Simulation summary

formula; symmetry; system; theory; remark; result
diamond cubic Si; Fd-3m; Al on Si's site next to In on Si's site, in its lowest form at each charge; DFT (r2SCAN); -; "algebraically smallest eigenvalue of P_ij, the elastic dipole tensor, in the 0 charge state (positive if the crystal expands) 0.5 eV; P_2 (q = 0), elastic dipole tensor eigenvalue with P_1 ≤ P_2 ≤ P_3 (positive for expansion) 15.2 eV; P_1 in the 0 charge state (elastic dipole principal values ordered P_1 ≥ P_2 ≥ P_3, positive for dilatation of the crystal) 15.2 eV"
bare W(110); -; reaction HfI4 → HfI3* + I*, 1.13 nm² cell, gas at 10 Pa; transition-state theory on r2SCAN+rVV10; "this method missed its lab check on sticking probabilities; other bonds change too"; log10(k_rev/s⁻¹) at 250 °C 9.4
bare Ru(0001) surface; -; "reaction HBpin → C6H12BO2* + H* (by C-H scission; HBpin = pinacolborane), A = 1.01 nm² per cell"; optB88-vdW//r2SCAN+rVV10; "not checked against measurements; other bonds change too"; ΔE_r for forming the adsorbed products from the non-interacting reactants, with the surface annealed -1.70 eV
C; Fd-3m, cubic; Cl(C), charge +1, spin 1, about C2v symmetry, nucleus: C with 4 C at 1.48 to 1.56 Å, 1.48 Å from the atom with the most spin, mean of 2 alike; hybrid DFT (HSE06); -; "principal ¹³C hyperfine coupling constant of smallest magnitude -5.93 MHz; ¹³C hyperfine principal value A_2 (intermediate in magnitude) -6.86 MHz; largest-magnitude principal value of the ¹³C hyperfine tensor -7.80 MHz; core polarisation term of the ¹³C isotropic HFCC 1.80 MHz"
niobium replacing one silicon atom in the topmost atomic plane of the nickel/silicon-terminated (111) surface of NiSi; -; axis convention b < a < c; BEEF-vdW on rescaled rev-vdW-DF2 geometries; the same calculation in rev-vdW-DF2 missed its lab check on pure metals; "substitution energy of Nb for Si relative to bulk Nb and bulk Si 1.13 eV; segregation energy relative to the equivalent site 4.9 Å below the surface (negative if this site is favored) -0.38 eV"
borosilicate glass with four B for every 15 Si, containing one interstitial Ru atom; -; charge state q = +2, lowest-energy site per supercell, averaged over supercells; DFT (r2SCAN); "this method missed its lab check; the glass is a bond-switching model"; nearest-neighbor distance of Ru 2.12 Å
slab model of the antipolar orthorhombic Pbca Hf₀.₅Zr₀.₅O₂ (210) surface (free-standing, 12 cation layers); -; clean slab, Hf and Zr on alternating planes, indexed to a 10.0 × 5.2 × 5.1 Å bulk cell; r2SCAN+rVV10; not checked against measurements; "mean bond length in cation plane 1 from the higher-E_vac surface 2.069 Å; mean bond length in cation plane 2 from the higher-E_vac surface 2.136 Å; mean bond length in cation plane 3 from the higher-E_vac surface 2.137 Å; mean bond length in cation plane 4 from the higher-E_vac surface 2.141 Å; mean bond length in cation plane 5 from the higher-E_vac surface 2.142 Å; mean bond length in cation plane 6 from the higher-E_vac surface 2.141 Å"
F⁻-induced scission of the Ge-H bond of GeH(GeH₃)₂-H (a Ge model cluster) in water; -; no further explicit waters, etchant at 1 mol/L, direct path with no adduct; ωB97M-V/SMD//B3LYP-D4; "this method missed its lab check; rough, as its top isn't a saddle; with so few waters the separated reactants lie too high, so the etchant seems too reactive; ωB97M-V's barriers for Ge and SiGe are far above those from measured etch rates"; "gas-phase electronic contribution to ΔG‡ at 25 °C 39.7 kJ mol⁻¹; implicit solvation contribution to the free energy barrier at 25 °C 57.8 kJ mol⁻¹; contribution of the zero-point energy change to the free energy of activation at 25 °C -7.8 kJ mol⁻¹; finite-temperature enthalpy correction to the Gibbs free energy barrier (without ZPVE) at 25 °C 1.7 kJ mol⁻¹; contribution of the entropy of activation to ΔG‡ at 25 °C (−TΔS‡) 21.9 kJ mol⁻¹"
amorphous 2:3:1 indium-gallium-zinc oxide; -; "In atom (with a share of the trapped electrons; neighbours O at 2.13, 2.21, 2.22 and 2.42 Å; nearest metal Ga at 2.69 Å; 2.03 Å from the defect) at an O vacancy (charge 0; the missing O was bonded to 1 In, 1 Ga and 1 Zn; nearest metals Ga at 1.4 Å, Zn at 2.0 Å, In at 2.0 Å, In at 3.3 Å and Zn at 3.4 Å)"; DFT (r2SCAN); a learned potential made the glass; sphere-projected s population difference for the same atom (defective minus defect-free) 0.14
α-Al₂O₃; R-3c, rhombohedral; Auᵢ, total spin moment of 0 μB in the +5 charge state and 1 μB in the +4 charge state; DD-r2SCAN; "the same atoms are lower as another defect; one charge is never the lowest (negative U); an unsure charge correction; such values missed their lab check"; luminescence band width at 0 K for capture of an electron by the defect with charge +5 0.86 eV
one Ir atom on a free-standing 1H-WSe₂ sheet with a WSe3 vacancy complex cut from the top side, three Se neighbours of the missing W being absent; -; -; rev-vdW-DF2 on r2SCAN+rVV10 geometries; the same calculation in r2SCAN+rVV10 missed its lab check; "maximum binding energy over all sites, relative to the free atom (positive = bound) 8.00 eV; E_TS − E_free atom for penetration through the sheet -7.99 eV; ΔE_min (ref. adatom on pristine sheet) -5.17 eV; energy of the penetration transition state referenced to the adatom on the pristine sheet -5.16 eV"
amorphous In-Ga oxide (In:Ga = 3:1); -; "O atom (neighbours Ga at 1.83 Å (which has 4 O), Ga at 1.87 Å (4 O), In at 2.27 Å (6 O); 2.13 Å from the defect) at an O vacancy (charge +2; the missing O was bonded to 1 In and 2 Ga; nearest metals Ga at 2.0 Å, Ga at 2.1 Å, In at 2.2 Å, Ga at 3.2 Å and In at 3.2 Å), 1 eV broadening, energy scale calibrated to ZnO's measured peak"; LAK with a full core hole on r2SCAN geometries; "not checked against measurements; a learned potential made the glass"; "peak absorption cross section at the oxygen K edge (1st peak out of 2) 1.09 Mb; X-ray absorption cross-section σ at the 2nd of 2 O K-edge peaks 0.65 Mb"
the gas-phase dissociative ionization e⁻ + NbO2Br → NbO2⁺ + Br + 2 e⁻; -; -; CCSD(T)//ωB97X-D3(BJ); "not checked against measurements; some of this molecule's thresholds have a large triples correction"; 0 K thermochemical threshold energy 11.83 eV
O-site N in amorphous In-Zn mixed oxide ([In]:[Zn] = 5:1); -; O site with d(O–Zn) = 1.90 Å and d(O–In) = 2.09, 2.22 Å in the defect-free cell, ε_F at CBM, μ = ½E(N₂) and ½E(O₂); HISS; "a learned potential made the glass; not checked against measurements, and a related check on crystals missed; a single hole may be bound too weakly; one site in one model"; defect formation energy, q = 0 4.61 eV
Al at the Σ3 STGB (boundary plane (111), tilt axis [1-10]) in bcc Mo; -; solute coverage 1.45 atoms/nm²; DFT (r2SCAN); this method missed its lab check; ΔE_seg of the lowest-energy segregation site vs. the most stable bulk Mo site (negative = favourable) -0.24 eV
reduced-density amorphous InGaZnO₄ (ρ = 5.24 g cm⁻³); -; "8 O atoms (those within 4 Å of the defect) at an O vacancy (charge 0; the missing O was bonded to 2 Ga and 1 Zn; nearest metals Ga at 1.6 Å, Ga at 1.7 Å, Zn at 2.6 Å, Ga at 3.3 Å and Zn at 3.5 Å)"; DFT (r2SCAN); "not checked against measurements; a learned potential made the glass"; mean O 1s ΔBE (initial state, same atoms, defective minus defect-free) 0.04 eV
interstitial O₂ molecule in amorphous In-Ga-Zn oxide (In:Ga:Zn = 2:1:2); -; at a site next to a void, relaxing in charge state 0 to triplet O₂ with one O–Zn bond of 2.36 Å and the other O not bonded to any metal, Fermi level at the CBM, relative to O₂ gas; DFT (r2SCAN); "a learned potential made the glass; not checked against measurements, and a related check on crystals missed; without dispersion; one site in one model"; "defect formation energy, q = 0 0.85 eV; defect formation energy, q = -2 0.80 eV"
amorphous 2:2:1 indium-gallium-zinc oxide; -; Ga atom (bonded to 4 O at 1.82 to 1.87 Å) (the lower in coupling of 2 such), quenched sample no. 8, free of defects; LAK on r2SCAN geometries; "such values missed their lab check; a learned potential made the glass"; C_Q (e²qQ/h) of ⁷¹Ga 17.1 MHz
Al-doped wurtzite Ga₀.₇₅Sc₀.₂₅N with Al on 25% of cation sites; -; no applied stress, one SQS realization with cell contents Ga₂₄Sc₁₂Al₁₂N₄₈; r2SCAN+rVV10; -; "ECN of Ga 4.0; average first-shell bond length of Ga 1.954 Å; ECN of Al 4.0; average first-shell bond length of Al 1.904 Å; ECN of Sc 4.0; average first-shell bond length of Sc 2.075 Å"
α-cristobalite SiO₂(101) with 4.9 Q3 silanols (single Si-OH) per nm²; -; "reaction O-AlMe(OiPr)* + H → O-Al(OiPr)* + CH4 (ligand's removal by a hydrogen atom; following O-H* + AlMe2(OiPr) → O-AlMe(OiPr)* + CH4; the grafted Al is bonded to one O and one OH of the surface), A = 1.63 nm² per surface cell"; r2SCAN+rVV10; not checked against measurements; "activation energy from the adsorbed state 0.72 eV; E_TS − E(separated reactants) 0.66 eV; energy barrier of the reverse surface reaction, from adsorbed products 1.79 eV; overall barrier height, largest energy difference between any state and a later, higher one, counting desorption 0.72 eV"
D022 HfGa3; I4/mmm; (100) top surface, current along [010], single crystal with fully diffuse surfaces; r2SCAN + a Boltzmann size-effect model; "not checked against measurements; its bulk resistivity comes from a calculation that missed its lab check"; "electrical resistivity as a 5 nm thin film at 295 K 31.2 micro-ohm cm; electrical resistivity as a 10 nm thin film at 295 K 21.6 micro-ohm cm; electrical resistivity as a 20 nm thin film at 295 K 16.2 micro-ohm cm"
rutile TiO₂; -; Hᵢ–Hᵢ pair, charge +1, spin 1/2, about C1 symmetry, nucleus: Ti with 6 O at 1.99 to 2.04 Å, with the most spin; DD-PBE0 on HSE06 geometries; "hardly checked against measurements for such a metal; this charge is never the stable one; the orbital term is left out, and may be large"; ⁴⁷Ti anisotropic hyperfine coupling b (A∥ = a + 2b) 10.5 MHz
Sc-doped, O-deficient Pca2_1 ZrO₂ with Sc on 6.25% of cation sites and O vacancies on 1.56% (charge-compensating) plus 1.56% (uncompensated) of the O sites; -; σ = 0, Zr₃₀Sc₂O₆₂ SQS (one configuration), homogeneous P reversal through P4_2/nmc; DFT (PBEsol); not checked against measurements; "polarization reversal barrier 36.4 meV per formula unit; energy of the polarization-reversed state with respect to the starting state, for a fixed dopant arrangement 11.0 meV per formula unit; P_s along c (ΔP/2) 50.6 μC/cm2"
tetragonal BaTiO₃; -; Hf(Ti); DFT (r2SCAN); the perfect host is probably unstable at 0 K; net atomic charge of Hf from Bader analysis, defect charge state 0 2.65 e
amorphous In-Ga-Zn oxide (In:Ga:Zn = 3:1:2); -; "Ga atom (neighbours O at 1.85, 1.94, 1.97, 1.99 and 2.04 Å; nearest metal Ga at 2.84 Å; 4.25 Å from the defect) at an O vacancy holding one H (charge 0; as H on metal; the missing O was bonded to 3 In and 1 Ga; nearest metals Zn at 1.7 Å, Ga at 1.8 Å, In at 2.5 Å, Zn at 2.9 Å and Zn at 3.5 Å)"; HSE06 on r2SCAN geometries; "a learned potential made the glass; this form is never the stable one in HSE06"; "spin-up minus spin-down s-electron count in the atomic PAW sphere 0.002 electrons; atomic p spin population (PAW sphere) 0.002 electrons; n_d↑ − n_d↓ in the atom's PAW sphere 0.000 electrons"
gas-phase dissociation MoO2MeCl⁻ → MoO2Me + Cl⁻; -; -; ωB97M-V//ωB97X-D3(BJ); not checked against measurements; dissociation energy at 0 K 3.16 eV
bare Cu(111) versus methylated amorphous SiO2 (a model of SiOCH), with 2.8 Si-CH3 and 1.4 OH per nm²; -; "initial uptake of bis(cyclopentadienyl)ruthenium after the inhibitor butylphosphonic acid (100 Pa; a full layer wherever it stays), precursor at 10 Pa"; transition-state theory on optB88-vdW//r2SCAN+rVV10 (no better than guessing on published processes); "r2SCAN+rVV10 missed its lab check on sticking probabilities; first steps on ideal surfaces, not a film's selectivity; one patch of a glass that a learned potential made; the slab may have a lower form; this approach missed its lab check on selectivity; uptake on Cu(111) is rough"; "orders of magnitude by which uptake on Cu(111) is faster than on SiOCH at 150 °C -22.4; orders of magnitude by which uptake on Cu(111) is faster than on SiOCH at 250 °C -18.0; orders of magnitude by which uptake on Cu(111) is faster than on SiOCH at 350 °C -15.0"
gaseous VCl4; -; name: vanadium tetrachloride; binary-encounter-Bethe (BEB) theory on Hartree-Fock orbitals with an ωB97M-V threshold; "not checked against measurements; its ionization threshold is unsure; Hartree-Fock's electronic state may differ from DFT's"; "electron-impact ionisation rate coefficient for Maxwellian electrons at kT = 2 eV 4e-16 m³/s; electron-impact ionisation rate coefficient for Maxwellian electrons at kT = 3 eV 3.2e-15 m³/s; electron-impact ionisation rate coefficient for Maxwellian electrons at kT = 5 eV 2.1e-14 m³/s; electron-impact ionisation rate coefficient for Maxwellian electrons at kT = 10 eV 1.1e-13 m³/s"
amorphous Si₃N₄ with surface densities of 4.3 NH₂ and 4.3 NH per nm²; -; tetrakis(tert-butoxo)hafnium adsorbed, A = 2.33 nm² per cell; optB88-vdW//r2SCAN+rVV10; "not checked against measurements; one patch of a glass that a learned potential made; the slab has a lower form"; E_ads of the molecule (negative = bound) -1.64 eV
gaseous ZnMeEt⁺; -; doublet, cation of: ethyl(methyl)zinc; ωB97X-D3(BJ); -; ZPE 2.673 eV
atomic P on the Al/Co-terminated CoAl(110) surface; -; 1.5 P atoms/nm², most stable site; BEEF-vdW on rescaled rev-vdW-DF2 geometries; the same calculation in rev-vdW-DF2 missed its lab check on pure metals; reaction energy ΔE of PH₃(g) → P(ads) + 3/2 H₂(g) (ΔE < 0 exothermic) -1.38 eV
•Si≡C3 defect near the SiO₂/4H-SiC(1-100) interface; -; 0.2 Å into the 4H-SiC from interface 1, total charge 0, reaction: Si• + H2 → Si-H + H; LC-ωPBE; "one path at one site in one model; the end was held apart, and is no minimum; the same calculation in HSE06 missed its lab check"; energy difference between final and initial states, E_f − E_i 0.89 eV